First-principles data

[r2SCAN + SOC] Rb4Au2BiP (rubidium gold bismuth phosphide) (space group Amm2): spin splitting of the valence band = 10 meV, valence-band spin-splitting strength α_v = 0.13 eV Å, spin splitting of the conduction band = 18 meV, SOC-induced spin-splitting parameter α (conduction band) = 0.46 eV Å
[r2SCAN + SOC] SrAsH (space group R3m): spin splitting of the valence band = 0.00 meV, spin splitting of the conduction band = 0.00 meV, SOC-induced spin-splitting parameter α (conduction band) = 0.17 eV Å
[r2SCAN + SOC] RuAs3 (ruthenium arsenide) (space group P-1): spin splitting of the valence band = 0.00 meV, valence-band spin-splitting strength α_v = 0.00 eV Å, spin splitting of the conduction band = 0.00 meV, SOC-induced spin-splitting parameter α (conduction band) = 0.00 eV Å
[r2SCAN + SOC] Y2Rb2TeS3 (space group P3m1): spin splitting of the valence band = 0.00 meV, spin splitting of the conduction band = 0.00 meV
[r2SCAN + SOC] Ca4Al6WO16 (space group I-43m): spin splitting of the valence band = 0.00 meV, spin splitting of the conduction band = 0.00 meV
[r2SCAN + SOC] PbCdB2O6 (space group R-3): spin splitting of the valence band = 0.00 meV, valence-band spin-splitting strength α_v = 0.00 eV Å, spin splitting of the conduction band = 0.00 meV, SOC-induced spin-splitting parameter α (conduction band) = 0.00 eV Å
[r2SCAN + SOC] NbO(PO4) (space group Pnma): spin splitting of the valence band = 0.00 meV, valence-band spin-splitting strength α_v = 0.00 eV Å, spin splitting of the conduction band = 0.00 meV, SOC-induced spin-splitting parameter α (conduction band) = 0.00 eV Å
[r2SCAN + SOC] BiPS4 (space group P21/c): spin splitting of the valence band = 0.00 meV, valence-band spin-splitting strength α_v = 0.00 eV Å, spin splitting of the conduction band = 0.00 meV, SOC-induced spin-splitting parameter α (conduction band) = 0.00 eV Å
[r2SCAN + SOC] Cs3K2CeF9 (cesium potassium cerium fluoride) (space group P-3m1): spin splitting of the valence band = 0.00 meV, valence-band spin-splitting strength α_v = 0.00 eV Å, spin splitting of the conduction band = 0.00 meV, SOC-induced spin-splitting parameter α (conduction band) = 0.00 eV Å
[r2SCAN + SOC] NbAg3I2F6 (space group C2/m): spin splitting of the valence band = 0.00 meV, valence-band spin-splitting strength α_v = 0.00 eV Å, spin splitting of the conduction band = 0.00 meV, SOC-induced spin-splitting parameter α (conduction band) = 0.00 eV Å
[r2SCAN + SOC] Sr6Se5 (strontium selenide) (space group C2/m): spin splitting of the valence band = 0.00 meV, valence-band spin-splitting strength α_v = 0.00 eV Å, spin splitting of the conduction band = 0.00 meV, SOC-induced spin-splitting parameter α (conduction band) = 0.00 eV Å
[r2SCAN + SOC] AlSr2O3F (space group P4/nmm): spin splitting of the valence band = 0.00 meV, valence-band spin-splitting strength α_v = 0.00 eV Å, spin splitting of the conduction band = 0.00 meV, SOC-induced spin-splitting parameter α (conduction band) = 0.00 eV Å
[r2SCAN + SOC] KSbIF3 (space group P-1): spin splitting of the valence band = 0.00 meV, valence-band spin-splitting strength α_v = 0.00 eV Å, spin splitting of the conduction band = 0.00 meV, SOC-induced spin-splitting parameter α (conduction band) = 0.00 eV Å
[r2SCAN + SOC] K2CeP2O8 (space group P21/c): spin splitting of the valence band = 0.00 meV, valence-band spin-splitting strength α_v = 0.00 eV Å, spin splitting of the conduction band = 0.00 meV, SOC-induced spin-splitting parameter α (conduction band) = 0.00 eV Å
[r2SCAN + SOC] PdF4 (palladium fluoride) (space group Fdd2): spin splitting of the valence band = 2 meV, spin splitting of the conduction band = 8 meV
[r2SCAN + SOC] Fr2Mg3H8 (francium magnesium hydride) (space group C2/m): spin splitting of the valence band = 0.00 meV, valence-band spin-splitting strength α_v = 0.00 eV Å, spin splitting of the conduction band = 0.00 meV, SOC-induced spin-splitting parameter α (conduction band) = 0.00 eV Å
[r2SCAN + SOC] La3InSe6 (lanthanum indium selenide) (space group Cmc21): spin splitting of the valence band = 0.00 meV, valence-band spin-splitting strength α_v = 0.05 eV Å, spin splitting of the conduction band = 1 meV
[r2SCAN + SOC] RbKGeS3 (space group C2/m): spin splitting of the valence band = 0.00 meV, valence-band spin-splitting strength α_v = 0.00 eV Å, spin splitting of the conduction band = 0.00 meV, SOC-induced spin-splitting parameter α (conduction band) = 0.00 eV Å
[r2SCAN + SOC] LiTl(BF4)2 (space group R-3): spin splitting of the valence band = 0.00 meV, valence-band spin-splitting strength α_v = 0.00 eV Å, spin splitting of the conduction band = 0.00 meV, SOC-induced spin-splitting parameter α (conduction band) = 0.00 eV Å
[r2SCAN + SOC] AgAsF6 (space group Fm-3m): spin splitting of the valence band = 0.00 meV, valence-band spin-splitting strength α_v = 0.00 eV Å, spin splitting of the conduction band = 0.00 meV, SOC-induced spin-splitting parameter α (conduction band) = 0.00 eV Å
[r2SCAN + SOC] KLi2O3H3 (space group P21/m): spin splitting of the valence band = 0.00 meV, valence-band spin-splitting strength α_v = 0.00 eV Å, spin splitting of the conduction band = 0.00 meV, SOC-induced spin-splitting parameter α (conduction band) = 0.00 eV Å
[r2SCAN + SOC] CaZrAs2O8 (space group C2/m): spin splitting of the valence band = 0.00 meV, valence-band spin-splitting strength α_v = 0.00 eV Å, spin splitting of the conduction band = 0.00 meV, SOC-induced spin-splitting parameter α (conduction band) = 0.00 eV Å
[r2SCAN + SOC] CaP2N4 (space group Cc): spin splitting of the valence band = 0.00 meV, spin splitting of the conduction band = 0.00 meV
[r2SCAN + SOC] C14H18O10S2 (space group P-1): spin splitting of the valence band = 0.00 meV, valence-band spin-splitting strength α_v = 0.00 eV Å, spin splitting of the conduction band = 0.00 meV, SOC-induced spin-splitting parameter α (conduction band) = 0.00 eV Å
[r2SCAN + SOC] TaCu3TeS3 (space group R3m): spin splitting of the valence band = 0.00 meV, spin splitting of the conduction band = 22 meV, SOC-induced spin-splitting parameter α (conduction band) = 0.32 eV Å
[r2SCAN + SOC] rhombohedral Sb2Te3 (space group R-3m): spin splitting of the valence band = 0.00 meV, valence-band spin-splitting strength α_v = 0.00 eV Å, spin splitting of the conduction band = 0.00 meV, SOC-induced spin-splitting parameter α (conduction band) = 0.00 eV Å
[r2SCAN + SOC] PtSO4 (space group P42/m): spin splitting of the valence band = 0.00 meV, valence-band spin-splitting strength α_v = 0.00 eV Å, spin splitting of the conduction band = 0.00 meV, SOC-induced spin-splitting parameter α (conduction band) = 0.00 eV Å
[r2SCAN + SOC] OsSi2 (osmium silicide) (space group Cmce): spin splitting of the valence band = 0.00 meV, valence-band spin-splitting strength α_v = 0.00 eV Å, spin splitting of the conduction band = 0.00 meV, SOC-induced spin-splitting parameter α (conduction band) = 0.00 eV Å
[r2SCAN + SOC] NaMg4As3O12 (space group I-42d): spin splitting of the valence band = 1 meV, spin splitting of the conduction band = 0.00 meV
[r2SCAN + SOC] C3H8N2S2 (space group P21/c): spin splitting of the valence band = 0.00 meV, valence-band spin-splitting strength α_v = 0.00 eV Å, spin splitting of the conduction band = 0.00 meV, SOC-induced spin-splitting parameter α (conduction band) = 0.00 eV Å
[r2SCAN + SOC] K2NiF4-type Ca2GeO4 (space group I4/mmm): spin splitting of the valence band = 0.00 meV, valence-band spin-splitting strength α_v = 0.00 eV Å, spin splitting of the conduction band = 0.00 meV, SOC-induced spin-splitting parameter α (conduction band) = 0.00 eV Å
[r2SCAN + SOC] TlAlCl4 (thallium aluminum chloride) (space group Pnma): spin splitting of the valence band = 0.00 meV, valence-band spin-splitting strength α_v = 0.00 eV Å, spin splitting of the conduction band = 0.00 meV, SOC-induced spin-splitting parameter α (conduction band) = 0.00 eV Å